Calculated properties

CdPdLa(10-10) surface [P-62m, no. 189], thickness t = 13.2 Å
functional: MGGAC
DOS near EF (about ±0.2 eV): 0.812 states/eV per atom

Pt3RhSc3 [R-3, no. 148]
functional: PBEsol
formation energy from the elements: -1.1 eV per atom

CuAu5 [P-62m, no. 189]
functional: PBEsol
DOS near EF (about ±0.4 eV): 0.340 states/eV per atom

scheelite-type barium tungstate, Ba-site Ce, substitution level 1/4
functional: TASK
net spin magnetic moment per cell: 2 μ_B
largest atomic spin magnetic moment: 1.082 μ_B

Ti2FeSi2 [C2/m, no. 12], Si-site Sb (next to 3 Fe, 1 Si and 5 Ti), substitution level 1/12
functional: HSE06
remark: doubtful: the average over energy may be far from the value at the Fermi level itself, and can even change the other way
DOS near EF (about ±0.4 eV): 0.376 states/eV per atom

Hf4O2N3 [Cm]
functional: r²SCAN
average volume per atom: 12 A^3/atom

Al3Ti2 [Fmmm, no. 69]
functional: MVS
DOS near EF (about ±0.4 eV): 0.636 states/eV per atom

V5Se4 [I4/m, no. 87], vanadium-site Co (12-fold site), substitution level 1/15
functional: MACE-MPA-0 (machine-learned potential)
substitutional energy: 1.0 eV